Q: What does PBE+D3(BJ) give for I substituting for S (site 1 of 3) in HfS3 (space group P21/m) (under +1.5% of biaxial strain in the (001) plane, 16.7% I)?
A: The computed energy separation between the highest filled and lowest empty states is 0.000 eV.

Q: What does DFT-LDA give for hexagonal ScRuGe(101̄0) surface (space group P6̄2m) (17.8 Å thick film)?
A: The surface energy γ is 2.33 J m⁻².

Task: estimate the LAK result for MoSi4C5 (space group P3m1) (remark: doubtful: it includes the strain energy of another functional's geometry).
Answer: formation energy -0.04 eV atom⁻¹

Q: What does DFT-LDA give for tetragonal AgCoAl (space group I4mm) (remark: doubtful: it includes the strain energy of another functional's geometry)?
A: The formation energy is -0.14 eV atom⁻¹.